DFT results

An O atom (bonded to 2 In, 1 Ga and 1 Zn; 3.60 Å from the defect) at interstitial H (charge +1; as a hydroxyl; nearest metals Zn at 2.3 Å, Zn at 2.4 Å, In at 2.5 Å, Ga at 2.7 Å and Ga at 3.4 Å) in low-density a-InGaZnO4 (ρ = 5.53 g/cm³) was studied in HSE06 on r²SCAN geometries (remark: such values missed their lab check; a learned potential made the glass; the sign means little, as η is near 1), where its quadrupole coupling C_Q of ¹⁷O equals 2.74 MHz.